{"compound": "hydroxylated wurtzite ZnO(0001), with 5.6 bridging OH per nm²", "system": "reaction BuSH → SBu* + H* (by S-H scission; BuSH = butanethiol), 1.08 nm² cell", "method": "HSE06-D3(BJ)//r²SCAN+rVV10", "remark": "not checked against measurements; other bonds change too; the polar slab has an unscreened field", "ΔE_rxn (separated reactants → adsorbed products) [eV]": -2.19}
{"compound": "C segregated to the coincidence interface between Ir(111) and Ti(0001)", "system": "one solute atom per 1.02 nm², matched at 16:13 surface cells, rotated by 13.9°, Ti strained by 2.7% and 2.7%", "method": "DFT-PBEsol", "remark": "the same calculation in r2SCAN missed its lab check; an idealized interface, with no sites tried inside the Ti; the interface's composition is only metastable; a lower structure may exist; the conductor would break within itself first", "Rice-Wang change in work of separation per solute atom, solute on the Ir fracture surface (negative if embrittling) [eV]": 0.20}
{"compound": "surface reaction CHOH_ads → CH_ads + OH_ads on TaSi2(10-12), Si termination", "method": "rev-vdW-DF2", "length of the breaking C-O bond in the transition state [angstrom]": 1.96, "modulus of the imaginary harmonic frequency of the transition structure on a rigid slab [cm⁻¹]": 385, "net charge on the adsorbate at the saddle point (Bader partitioning) [e]": -1.54, "zero-point energy correction to the forward activation energy [eV]": -0.06}
{"compound": "WF6 on amorphous Si2N2O with 1.7 NH2/nm², 3.4 OH/nm² and 3.4 NH/nm²", "system": "coverage 0.85 per nm², intact", "method": "r²SCAN+rVV10", "remark": "not checked against measurements; one small patch, and a learned potential made the glass; the surface is metastable, as it has a lower form; a bond of the surface opens", "adsorption energy, defined as E(adsorbate/surface) − E(surface) − E(free adsorbate) [eV]": -1.31}
{"compound": "electron-impact cracking of TaCl2Br2 gas to TaCl2Br⁺ + Br + 2e⁻", "method": "ωB97M-V//ωB97X-D3(BJ)", "remark": "not checked against measurements", "thermodynamic threshold energy at 0 K [eV]": 11.16}
{"compound": "gas-phase oxidative addition CoCp(CO) + HCl → CoHCpCl(CO)", "method": "PW6B95-D3(BJ)//ωB97X-D3(BJ)", "remark": "the same calculation in ωB97M-V missed its lab check on transition metals' reaction enthalpies; a species has a lower, rearranged form", "enthalpy change from reactants to products at 298 K [kJ/mol]": -40.8}
{"compound": "aqueous oxidation of the Si-Si bond of SiF-Si across the dimer of a nine-atom cage cut from Si(100) and capped with H (a cluster model of silicon) by peracetic acid", "system": "3 further explicit waters, etchant at 1 mol/L, multistep oxidation", "method": "PBE0-D3(BJ)/SMD//B3LYP-D4", "remark": "this method missed its lab check; the change with temperature is unreliable", "decadic logarithm of the Eyring–Polanyi rate per bond in s⁻¹ at 80 °C with etchant at 1 mol dm⁻³": 1.4}
{"compound": "gaseous Ti(NH3)⁺", "system": "quartet, cation of: amminetitanium", "method": "PBE0-D3(BJ)//ωB97X-D3(BJ)", "remark": "the doublet is spin-contaminated, so the true gap may differ much", "electronic spin-state splitting E_doublet − E_quartet [eV]": 0.66}
{"compound": "hexagonal InN", "space_group": "P6_3mc", "system": "perfect 1/3⟨11-20⟩ basal screw dislocation, Burgers vector 1/3⟨11-20⟩, line along ⟨11-20⟩, core structure: glide set, reconstructed with a double period, dipole array with cores 17 Å apart", "method": "DFT-r2SCAN", "remark": "not checked against measurements; a filled level lies in the conduction band, which a lone core would probably empty", "E_c at r_0 = b [eV/Å]": 0.685, "dislocation energy per unit length, including core and elastic contributions [eV/Å]": 1.028}
{"compound": "gas-phase ion-pair formation e⁻ + SeMe(SMe) → Se(SMe)⁻ + CH3⁺ + e⁻", "method": "CCSD(T)//ωB97X-D3(BJ)", "remark": "not checked against measurements", "thermodynamic threshold energy at 0 K [eV]": 10.23}
{"compound": "Ga in place of one Al atom 4.1 Å below the Al/Co-terminated CoAl(110) surface", "method": "BEEF-vdW on rescaled rev-vdW-DF2 geometries", "remark": "the same calculation in rev-vdW-DF2 missed its lab check on pure metals", "substitution energy of Ga for Al (Ga referenced to gas-phase GaH3 minus 3/2 H2, Al to solid Al) [eV]": -0.66}
{"compound": "GaN, layered hexagonal, buckling suppressed by constraint, Ge dopant on 12.5% and compensating V_cation on 4.17% of cation sites", "system": "stress-free, one quasi-random Ga40Ge6N48 cell", "method": "HSE06 on r²SCAN+rVV10 geometries", "remark": "not checked against measurements", "valence band offset relative to the wurtzite phase (anion-aligned) [eV]": -0.45, "CBO with respect to the wurtzite phase (anion-aligned, positive if higher than in wurtzite) [eV]": -0.11}
{"compound": "orthorhombic Ni2Si", "space_group": "Pnma", "system": "unsupported nanowire of diameter 0.48 nm with its axis along [001], made, 12 atoms per repeat, as Ni8Si4, 300 K, current along the wire", "method": "DFT-r2SCAN", "remark": "not checked against measurements; magnetic here, unlike the bulk, perhaps spuriously; functionals differ widely on its moments; its moments gain little, and may vanish with more k-points", "Sharvin conductance [G₀]": 2.21, "ballistic electrical conductance divided by cross-section area [×10¹⁵ S/m²]": 0.936, "Sharvin conductance per unit area relative to the bulk value": 1.55, "conductivity relative to bulk at the same constant relaxation time": 1.20, "proportion of the ballistic conductance G_bal in the spin channel with the higher transmission [%]": 54}
{"compound": "gas-phase abstraction from RhF6 by SiH3 to form RhF5 and SiH3F", "method": "PBE0-D3(BJ)//ωB97X-D3(BJ)", "remark": "the same calculation in ωB97M-V missed its lab check on transition metals' reaction enthalpies", "enthalpy change from reactants to products at 298 K [kJ/mol]": -421.8}
{"compound": "neutral Ar atom interacting with a neutral Bi atom in vacuum", "system": "lowest electronic state found, positive if the Bi end is positive", "method": "scalar-relativistic r²SCAN", "permanent dipole moment (PDM) at R = 1.3 Å [D]": -4.46, "permanent dipole moment (PDM) at R = 1.4 Å [D]": -4.65, "permanent dipole moment (PDM) at R = 1.5 Å [D]": -4.63, "permanent dipole moment (PDM) at R = 1.6 Å [D]": -4.47, "permanent dipole moment (PDM) at R = 1.8 Å [D]": -3.94, "permanent dipole moment (PDM) at R = 2 Å [D]": -3.33}
{"compound": "tricarbonyl(1,3-cyclohexadiene)ruthenium adsorbed on hydroxylated α-Al2O3(0001), with 15.3 bridging OH per nm²", "system": "coverage 0.73 per nm², intact", "method": "ωB97M-V//r²SCAN+rVV10", "remark": "not checked against measurements", "adsorption energy, defined as E(adsorbate/surface) − E(surface) − E(free adsorbate) [eV]": -0.82}
{"compound": "the reaction CH3C(CH2)(CH3)N* → CH3C(CH2)CH3* + N* on Al-terminated Al3Ta(110)", "method": "r²SCAN+rVV10//rev-vdW-DF2", "remark": "not checked against measurements", "surface reaction energy ΔE, each adsorbate in its own cell [eV]": 0.37}
{"compound": "clean Pt(111) compared with amorphous SiO2 with an OH density of 4.1 nm⁻²", "system": "initial uptake of MoCl5 after the inhibitor trimethoxy(propyl)silane (100 Pa; a layer with a one-molecule gap in each cell wherever it stays), precursor at 10 Pa", "method": "transition-state theory on optB88-vdW//r²SCAN+rVV10 (no better than guessing on published processes)", "remark": "r2SCAN+rVV10 missed its lab check on sticking probabilities; first steps on ideal surfaces, not a film's selectivity; one patch of a glass that a learned potential made; the limits are for a further step that takes 1 s or no time; the slab has a lower form; this approach missed its lab check on selectivity; uptake on Pt(111) is rough; uptake on SiO2 may be too low", "lower bound on log10 of the ratio of uptake rates, Pt(111) to SiO2, at 550 °C": -2.0, "maximum log10 ratio of uptake rates, Pt(111) over SiO2, at 550 °C (upper bound)": 1.0}
{"compound": "polar Pca2₁ phase of HfO2 with 12.5 cat.% Yb and compensating vacancies on 3.12% of O sites", "system": "stress-free, one quasi-random Hf28Yb4O62 cell, uniform polarization reversal with the polar and spacer layers swapping roles", "method": "DFT-r2SCAN", "remark": "not checked against measurements", "ferroelectric switching energy barrier [meV per formula unit]": 50.5, "energy of the switched state relative to the initial state, with the dopant sites unchanged [meV per formula unit]": 36.5, "switched charge density along c divided by two (P_s) [μC/cm2]": 42.6}
{"compound": "Sb on the Si site at the coincidence interface between tetragonal WSi2(110) and Ti-terminated TiN(111)", "system": "one solute atom per 0.71 nm², matched at 4:9 surface cells, rotated by 0.2°, TiN strained by 1.2% and 0.4%", "method": "DFT-r2SCAN", "remark": "this method missed its lab check; an idealized interface, with no sites tried inside the TiN; the conductor would break within itself first", "Rice-Wang change in cleavage work per impurity atom (negative when embrittling), impurity left on the TiN side of the cleaved interface [eV]": -2.76, "change in work of separation per unit area, solute on the TiN fracture surface [J m⁻²]": -0.62}
{"compound": "hexagonal GaAs", "space_group": "P6_3mc", "system": "intrinsic I_1 fault on the (0001) plane", "method": "HSE06 on r²SCAN geometries", "change in electron potential energy across the fault in the direction of the cation face [eV]": -0.002}
{"compound": "amorphous In-Ga-Zn oxide (In:Ga:Zn = 2:1:1)", "system": "Zn atom (bonded to 4 O at 1.92 to 2.06 Å), defect-free, quenched sample 2", "method": "LAK on r²SCAN geometries", "remark": "such values missed their lab check; a learned potential made the glass", "⁶⁷Zn quadrupolar coupling constant C_Q [MHz]": -15.3}
{"compound": "the CsCl-type IrAl(110) / 7 atomic planes of N-terminated rock-salt TaN(111) / CsCl-type IrAl(110) junction", "system": "listed from the bottom up, matched at 8:12:8 surface cells, strained by up to 3.2%, each crystal's close-packed rows turned from the last one's by 7° then 7°", "method": "LAK + Landauer transport", "remark": "the same calculation in r2SCAN missed its lab check on sharp joins of pure metals; an idealized interface; a layer is distorted or partly rebuilt; a lower structure may exist", "resistance-area product [fΩ m²]": 22.2, "mean electron reflectivity [%]": 85.6, "Landauer conductance per unit cross-sectional area [×10¹⁵ S/m²]": 0.03856}
{"compound": "monoclinic P21/c HfO2 co-doped with Gd (3.12%) and Ta (3.12%) on the cation sublattice", "system": "stress-free, one quasi-random Hf30GdTaO64 cell", "method": "DFT (LDA)", "remark": "not checked against measurements", "shortest pseudocubic lattice parameter [angstrom]": 5.056, "intermediate pseudocubic lattice parameter [angstrom]": 5.149, "longest pseudocubic lattice parameter [angstrom]": 5.218}